DFT results

LDA gives 1T-HfS2 a volume of 21 Å³ per atom.
r2SCAN predicts that Nb5Pd [Cmmm, orthorhombic] (+2% biaxial strain in the (010) plane) (remark: without LO-TO splitting) has a highest zone-center phonon of 222 cm⁻¹.
r2SCAN gives Ti2SnGeO8 [Cmmm] a transverse speed of sound in a polycrystal of 4.703 km/s and an elastic Debye temperature of 709.9 K.
PET-MAD-S 1.6 (machine-learned potential) predicts that AlB4N5 [R3m, rhombohedral] has a bulk modulus of 311 GPa.
PET-OMat-S (machine-learned potential) gives Nb3Mo3NiAl [Pmm2, orthorhombic] a formation energy of -0.1 eV per atom.
HSE06 gives Ni5Au [P4/mmm, tetragonal] (remark: doubtful) a lowest optical phonon at the zone centre (negative if imaginary) of -300.7 cm⁻¹.
r2SCAN gives MgZnSSe [P4/mmm, tetragonal] a formation energy of -1.1 eV per atom.
r2SCAN predicts that CdHgZn2S4 [R3m, rhombohedral] (-3% uniaxial strain along [11-20]) has a volume of 22 Å³ per atom.
rVV10 gives SO3 [P21/c, monoclinic] (+2.25% biaxial strain in the (001) plane, other dimensions held) a computed smallest direct gap of 4.750 eV.
HSE03 gives Y3Co2Ga [P4/mmm, tetragonal] (on the lattice of Sc3Co2Ga) (remark: without LO-TO splitting) a highest zone-center phonon of 231 cm⁻¹.
PET-OMAD-S (machine-learned potential) predicts that Hf3ZrSn2 [P-4m2, tetragonal] has a volume of 22 Å³ per atom.
mBEEF gives La2RhC [Immm, orthorhombic] a density of states within about 0.2 eV of the Fermi level of 0.769 states/eV per atom and a mean Fermi velocity of 3.377 10⁵ m/s.
r2SCAN predicts that In2SeMoO8 [Cmmm, orthorhombic] (remark: doubtful) has a lowest optical phonon at the zone centre (negative if imaginary) of -545.7 cm⁻¹.
PBEsol gives MgScIrCu [F-43m, cubic] a volume of 16 Å³ per atom.
PBEsol predicts that Mo3Al2Si4 [C2, monoclinic] has a formation energy of -0.5 eV per atom.
r2SCAN predicts that RuCuO3 [Pmmm] has a formation energy of -0.8 eV per atom.